DFT results

| crystal | space group | method | volume per atom [Å3/atom] |
|---|---|---|---|
| MgZnInSn | P3m1, no. 156 | LDA | 22.9 |
| Pb$_2$AlTaO$_6$ | Fm-3m, no. 225 | SevenNet-0+D3(BJ) (machine-learned potential) | 12.2 |